First-principles data

pristine TiN(100) after an uptake of 2.8 Cl atoms nm⁻², recoil ejection of Cl from the surface, kick along the outward normal to the Cl atom, which has 1 Cl-Ti bond to the surface and is outermost, 0.71 nm² cell at 0 K
functional: r2SCAN
pre-recoil Cl–Ti bond distance between the kicked species and the surface: 2.31 angstrom
Bader charge on the kicked Cl atom before the kick: -0.66 e
mean Bader charge ⟨q_Ti⟩ of its bonding partners before the recoil: 1.90 e